First-principles data

compound  space group  case  functional  atomic volume [Å³ per atom]
PdNiSn4  P4/mmm  at 6 GPa  DFT (PBEsol)  20.0
In7PAs6  R3m  +2% uniaxial strain along [11-20]  HISS  27.7